Calculated properties

tetragonal InGa2PBi2 [I-4m2, no. 119], biaxial ε∥ = -3%, (001) plane by rev-vdW-DF2 → calculated band gap 0.00 eV
LiCo6In3Sb3 [P-6m2] by DFT (PBEsol) → calculated band gap 0.00 eV
monoclinic Ti2SiGe [P2/m, no. 10], under uniaxial strain of -2.4% in the [100] direction by DFT (PBEsol) → calculated band gap 0.00 eV
trigonal GeO2 (germanium(IV) oxide) [P-3m1, no. 164] by GW (G₀W₀@LDA) → calculated band gap 5.19 eV; vs observed: GeO2 (rutile, P42/mnm): band gap 4.68 eV
orthorhombic TiO2 (titanium(IV) oxide) [Pnma, no. 62] by DFT (PBEsol) → calculated band gap 2.80 eV; vs observed: TiO2 (phase not stated): band gap 3.03 eV (300 K)
ZrTaC2 [R-3m] by AM05 → calculated band gap 0.00 eV
SnS [Pnma], -1.6% biaxial strain in the (010) plane by revPBE → calculated band gap 0.68 eV; vs observed: unstrained SnS (orthorhombic, Pnma): band gap 1.1 eV (approximate)
rhombohedral Y4Ti3SnO14 [R-3m, no. 166], +1.5% shear deformation between [1-100] and [11-20] by DFT (PBEsol) → calculated band gap 2.99 eV